DFT results

Calculations on one S atom on unsupported pristine monolayer WSe₂ in the 1H phase with r2SCAN+rVV10 (remark: not checked against measurements) yield a further energy gain over its best ordinary site (at a site where it displaces an atom of the sheet, at coarser settings) of 0.69 eV.
With r2SCAN+rVV10, we obtain for one C atom on free-standing monolayer h-BN with a Stone–Wales defect (the defect, once relaxed, is different on its two sides, one of which is termed upper) (remark: not checked against measurements; the atom heals the defect) a further energy gain over its best ordinary site (at a site where it displaces an atom of the sheet, at coarser settings) of 0.42 eV.